Relaxed structures from a DFT study of an O vacancy in amorphous In-Ga oxide (In:Ga = 1:2)

They can include metastable forms and reference structures, such as a clean host or a free molecule. Learned potentials proposed many of the starting structures, and made any amorphous part.

A periodic cell (Ga48In24O107, charge +2), relaxed in HSE06:
179
Lattice="12.9683 0 0 0 12.9683 0 0 0 12.9683" pbc="T T T"
O 6.562 12.609 0.025
O 7.064 4.688 0.074
O 11.027 10.158 0.099
In 10.448 3.059 0.417
In 8.672 6.049 0.375
O 10.403 7.155 0.466
O 3.567 11.205 0.615
Ga 4.834 12.5 0.646
Ga 4.296 2.413 0.679
In 3.545 5.841 0.761
Ga 1.265 11.679 0.784
Ga 8.097 0.411 0.914
O 12.243 4.958 0.927
O 9.319 12.012 0.852
O 5.367 8.884 1
O 1.077 9.862 1.023
O 12.443 12.253 1.179
Ga 12.654 1.136 1.284
Ga 0.889 4.198 1.324
O 1.667 0.386 1.407
Ga 7.3 9.162 1.359
O 9.375 4.428 1.465
O 5.912 2.293 1.624
Ga 6.361 4.083 1.6
Ga 11.738 6.608 1.609
Ga 11.027 11.156 1.71
O 10.885 1.594 1.786
O 7.708 7.28 1.803
O 3.071 7.478 2.016
O 3.195 2.556 2.139
O 0.442 2.667 2.238
O 4.935 5.183 2.26
O 4.544 0.016 2.445
O 2.043 5.112 2.391
O 6.566 10.787 2.439
O 0.13 7.363 2.536
Ga 4.435 8.537 2.561
O 8.775 9.427 2.584
Ga 2.812 0.853 2.73
O 7.946 0.534 2.777
Ga 0.485 9.297 2.769
O 11.689 9.77 2.923
O 10.499 6.382 3.096
O 7.113 4.336 3.234
Ga 8.961 7.719 3.246
Ga 1.773 6.809 3.301
In 8.348 11.386 3.339
Ga 5.158 11.443 3.401
O 10.385 11.905 3.354
In 9.142 4.626 3.488
O 1.276 10.969 3.485
In 10.211 1.047 3.626
In 6.114 1.381 3.592
In 3.507 4.104 3.632
O 4.052 10.029 3.679
Ga 6.235 5.949 3.756
O 5.536 7.713 3.804
Ga 0.227 2.619 4.085
O 1.622 8.498 4.104
O 12.387 0.99 4.2
O 9.861 2.978 4.37
O 8.038 6.445 4.374
O 2.397 0.463 4.468
O 4.371 2.403 4.624
O 2.506 5.686 4.747
O 5.808 12.512 4.721
Ga 11.255 6.635 4.803
Ga 2.359 10.048 4.775
In 10.906 10.07 4.847
In 0.547 12.376 4.812
O 12.387 4.019 4.929
O 1.83 3.086 5.036
O 5.091 5.162 5.014
O 10.011 8.059 4.986
O 8.895 10.635 5.22
O 7.014 2.235 5.253
O 0.005 6.493 5.286
O 9.481 0.483 5.548
In 5.317 8.621 5.64
Ga 2.947 1.664 5.803
Ga 0.952 4.82 5.761
O 10.202 5.569 5.915
In 5.534 3.4 6.083
O 3.368 9.151 6.075
O 12.45 9.167 6.052
In 10.685 3.524 6.202
Ga 8.775 6.847 6.172
O 1.507 11.125 6.193
O 11.84 11.71 6.203
Ga 3.645 5.95 6.275
Ga 8.156 1.426 6.394
O 7.43 8.199 6.471
Ga 7.885 9.982 6.533
O 6.086 10.352 6.516
Ga 0.527 7.711 6.609
Ga 10.807 0.159 6.745
In 5.406 12.27 6.79
O 11.718 1.78 6.892
O 1.905 6.383 7.041
O 4.839 7.133 7.029
O 4.359 1.107 7.07
O 3.833 4.295 7.133
O 7.668 5.739 7.229
O 1.687 1.103 7.253
O 9.022 2.775 7.286
Ga 0.019 10.506 7.325
O 7.289 0.188 7.477
O 0.581 3.965 7.492
Ga 0.272 2.171 7.816
Ga 2.988 9.679 7.765
O 3.641 11.413 7.83
O 9.625 7.649 8.049
O 1.254 9.022 8.019
O 6.077 3.146 8.081
O 12.524 6.89 8.097
O 8.736 10.45 8.096
In 6.549 7.178 8.211
Ga 2.319 12.62 8.306
In 7.906 4.108 8.374
O 10.01 12.883 8.395
O 11.786 9.7 8.72
Ga 8.213 12.131 8.749
Ga 4.577 4.433 8.808
O 10.225 4.751 8.784
In 1.158 5.497 8.812
Ga 10.828 6.471 8.761
Ga 10.005 9.309 8.795
O 0.75 11.713 8.837
In 5.027 1.463 9.1
O 4.012 8.969 9.175
O 6.23 11.635 9.229
O 5.923 5.578 9.425
O 12.562 1.616 9.522
Ga 0.023 8.349 9.476
O 3.12 5.405 9.668
O 6.729 8.658 9.7
Ga 5.442 10.033 9.661
O 3.304 0.302 9.771
Ga 10.952 0.618 9.812
O 4.244 3.098 10.009
O 1.247 7.139 10.235
Ga 9.973 3.835 10.329
O 9.851 1.957 10.414
O 8.053 3.761 10.442
O 0.422 4.247 10.446
O 11.514 7.104 10.414
In 3.31 7.403 10.446
O 6.528 1.078 10.528
O 9.595 9.258 10.631
Ga 0.108 11.411 10.583
O 8.377 12.151 10.645
O 11.399 12.147 10.844
O 0.16 9.585 11.019
Ga 8.028 1.984 11.098
Ga 0.117 2.5 11.072
Ga 6.537 12.207 11.12
In 2.817 3.945 11.24
Ga 7.895 8.55 11.161
O 5.305 10.662 11.411
Ga 2.621 0.475 11.467
O 1.842 2.12 11.494
In 6.181 5.51 11.452
O 7.909 6.772 11.501
O 10.748 4.467 11.791
In 12.639 5.654 11.813
O 1.379 12.098 11.828
O 4.479 6.575 11.966
In 11.139 8.442 12.019
O 2.915 8.816 11.98
In 9.623 11.152 11.96
Ga 1.156 8.839 12.472
O 4.04 0.888 12.622
O 12.268 2.127 12.636
O 7.863 9.642 12.614
O 1.731 4.945 12.748
Ga 4.297 9.774 12.725
O 8.567 1.852 12.837
O 4.309 3.98 12.751
O 12.94 7.484 12.781
